{"formula": "C5Nb2Si3", "sg": "I-4m2, #119", "case": "(001) plane strained biaxially by -2.4%", "xc": "r2SCAN", "lattice strain Δd/d0 of the (001) planes [%]": 2.024}
{"formula": "Al2Ir2MnPdTi2", "sg": "P-4m2, #115", "case": "(001) plane strained biaxially by +0.8%", "xc": "r2SCAN", "lattice strain Δd/d0 of the (001) planes [%]": -0.998}
{"formula": "F5In2Pd", "sg": "P4/mmm, #123", "case": "(001) plane strained biaxially by +2%", "xc": "r2SCAN", "lattice strain Δd/d0 of the (001) planes [%]": -0.535}
{"formula": "CrRaS2", "sg": "P4/nmm, #129", "case": "(001) plane strained biaxially by +1.5%", "xc": "PBEsol", "lattice strain Δd/d0 of the (001) planes [%]": -0.498}
{"formula": "scheelite-type zirconium orthogermanate", "case": "(001) plane strained biaxially by -1.5%", "xc": "r2SCAN", "lattice strain Δd/d0 of the (001) planes [%]": 1.367}
{"formula": "Al6Cu", "sg": "I4/mmm, #139", "case": "(001) plane strained biaxially by -1.5%", "xc": "r2SCAN", "lattice strain Δd/d0 of the (001) planes [%]": 1.696}
{"formula": "SRO327", "sg": "I4/mmm, #139", "case": "(001) plane strained biaxially by -0.8%", "xc": "r2SCAN", "lattice strain Δd/d0 of the (001) planes [%]": 0.495}
{"formula": "GeMn2W", "sg": "P4/mmm, #123", "case": "(001) plane strained biaxially by +2.25%", "xc": "r2SCAN", "lattice strain Δd/d0 of the (001) planes [%]": -1.572}
{"formula": "N-diniobium pentoxide", "case": "(001) plane strained biaxially by +1%", "xc": "HSE06", "lattice strain Δd/d0 of the (001) planes [%]": -0.469}
{"formula": "Mg2Ti2Ir2InAl", "sg": "P-4m2", "case": "-0.5% biaxial strain in the (001) plane", "xc": "HSE06", "lattice strain Δd/d0 of the (001) planes [%]": 0.725}
{"formula": "BiO4Y", "sg": "I4_1/amd, #141", "case": "(001) plane strained biaxially by -2.4%", "xc": "r2SCAN", "lattice strain Δd/d0 of the (001) planes [%]": 1.628}
{"formula": "B2Co2LaO3Y2", "sg": "I4/mmm, #139", "case": "(001) plane strained biaxially by +1%", "xc": "r2SCAN", "lattice strain Δd/d0 of the (001) planes [%]": -0.850}